RhPdCuAl (No. 216), ε$_{biax}$ = +1% in the (111) plane; PBEsol; density of states within about 0.2 eV of the Fermi level 0.282 states/eV per atom; mean Fermi velocity 6.205 10⁵ m/s; energy relative to the unstrained cell 3.098 meV/atom; mean in-plane stress, positive in tension 3.726 GPa